{"formula": "PbZrO3", "sg": "Pbam", "case": "W on Pb's site, on the 4h site with 8 O neighbours at a mean 2.73 Å", "xc": "r²SCAN", "remark": "this charge state isn't settled", "Bader charge of the W atom in charge state +4 [e]": 3.10, "Bader charge of the W atom in charge state +2 [e]": 2.31, "Bader charge of the W atom in charge state -1 [e]": 1.25, "Bader charge of the W atom in charge state -2 [e]": 0.93, "Bader charge of the W atom in charge state -4 [e]": 0.58}